| compound | case | functional | remark | result |
|---|---|---|---|---|
| non-crystalline Si3N4 with surface concentrations [NH2] = 4.3 nm⁻² and [NH] = 4.3 nm⁻² | etch step (*N)3Si(NH2) + HCl(g) → (*N)3SiCl + NH3(g) (HCl replacing NH2), reaction site: Si, initial bonds to N: 1.73, 1.73, 1.79 and 1.79 Å, bond broken: 1.73 Å, cell area: 1.16 nm² | r2SCAN+rVV10 | its edge-sharing tetrahedra may be unusually reactive; one patch of a glass that a learned potential made; one site of one small amorphous model; the surface is metastable, as it has a lower form | E_HOMO of the reacted slab (E_vac = 0, any gas product removed) -4.97 eV; slab LUMO energy vs. vacuum after reaction, with any gas-phase product removed -1.09 eV; change in outward dipole moment per cell after the reaction step and removal of any gaseous product, relative to the surface before the step -0.29 e Å |
| amorphous SiO2 with 1.4 free OH per nm² | etch step (*O)3Si(OH) + HF(g) + H2O(g) → (*O)3SiF + H2O(g) + H2O(g) (HF replacing OH, with H2O as the proton's relay), at the Si that starts bonded to O at 1.62, O at 1.64, O at 1.64 and O at 1.66 Å, whose 1.62 Å bond breaks, 1.45 nm² cell | r2SCAN+rVV10 | one patch of a glass that a learned potential made; one site of one small amorphous model; other bonds change too; the surface is metastable, as it has a lower form | E_HOMO of the reacted slab (E_vac = 0, any gas product removed) -8.04 eV; slab LUMO energy vs. vacuum after reaction, with any gas-phase product removed -2.20 eV; change in outward dipole moment per cell after the reaction step and removal of any gaseous product, relative to the surface before the step 0.00 e Å |
| H-covered Si(110) with one adatom bound to each topmost Si | etch step (*Si)(*SiH)2SiF + HCl(g) → (*Si)(*SiH)SiClF + *SiH2 (HCl breaking the Si-Si chain bond), periodic slab with a lateral area of 1.25 nm² | r2SCAN+rVV10 | its k-points omit Γ, so the gap may be too wide | slab HOMO energy vs. vacuum before the reaction step -5.45 eV; E_LUMO − E_vac of the slab before reaction -3.37 eV |